Simulation summary

Task: estimate the PBEsol result for CuNiCo (space group Imm2) (biaxial ε∥ = +3%, (100) plane).
Answer: theoretical VBM–CBM gap 0.00 eV

Q: What does revPBE give for PbNa (space group P4/mmm)?
A: The theoretical VBM–CBM gap is 0.00 eV.

Task: estimate the MEAM (force field) result for Si2C (space group P3m1) (at 2 GPa).
Answer: V/N 12.6 Å³/atom

Task: estimate the PBE result for CsGaS2-mC16 (space group C2/c) (+1% uniaxial strain along [010]).
Answer: longest S–neighbour distance in the first coordination sphere 2.326 Å and average lateral strain -0.258 %

Task: estimate the PBE result for VTi4CN4 (space group R3m) (biaxial ε∥ = -0.75%, (0001) plane).
Answer: DOS near EF (about ±0.2 eV) 0.475 states/eV per atom, strain energy per atom 1.995 meV atom⁻¹ and average of the two in-plane principal stresses (tension taken as positive) -4.278 GPa

Q: What does PBEsol give for Ga6N5P (space group Cm) (+4.5% uniaxial strain along [010])?
A: The unit-cell parameter a is 16.92 Å, the length of lattice vector b is 3.427 Å, the lattice constant c is 5.335 Å, the theoretical density is 5.577 g/cc, the avg. NN distance rNN is 1.983 Å and the smallest first-neighbour distance of phosphorus is 2.228 Å.

Q: What does r2SCAN give for Mg4ZrSnO8 (space group F-43m)?
A: The theoretical VBM–CBM gap is 3.31 eV.

Task: estimate the rev-vdW-DF2 result for Co2IrSi6 (space group P-3m1) (at 5 GPa).
Answer: theoretical VBM–CBM gap 0.00 eV